Computed values

Al7P4As3 (space group R3) was studied in DFT (PBEsol), where its E_f equals -0.5 eV atom⁻¹. Within r2SCAN+rVV10, RhCo3Si8 (space group Pm-3m) (remark: doubtful: it includes the strain energy of another functional's geometry) is found to have an E_f of -0.4 eV atom⁻¹. GaCa2IO6 (space group R3) was studied in DFT (PBEsol), where its E_f equals -1.9 eV atom⁻¹. Within DFT (PBEsol), Cd3Zn3SeTe5 (space group P3m1) is found to have an E_f of -0.4 eV atom⁻¹. NiZrTi (space group I4mm) was studied in HSE06 hybrid DFT (remark: doubtful: it includes the strain energy of another functional's geometry), where its E_f equals -0.2 eV atom⁻¹. Within r2SCAN meta-GGA, BaGa2Al4 (space group Cmmm) is found to have an E_f of -0.3 eV atom⁻¹. ordered AgBTe0.5SSe0.5 (space group C2) was studied in TPSS, where its E_f equals -0.1 eV atom⁻¹. MoV2Te6 (space group C2/m) was studied in rVV10, where its E_f equals -0.2 eV atom⁻¹. Within r2SCAN meta-GGA, OsFrF6 (space group R-3) is found to have an E_f of -2.4 eV atom⁻¹. Al6Ir2CoNbTi2 (space group Amm2) was studied in DFT (PBEsol), where its E_f equals -0.6 eV atom⁻¹. NbTaTiC3 (space group P4mm) was studied in HSE06 hybrid DFT, where its E_f equals -0.8 eV atom⁻¹. gallium niobate (space group Pnc2) was studied in r2SCAN meta-GGA, where its E_f equals -2.5 eV atom⁻¹.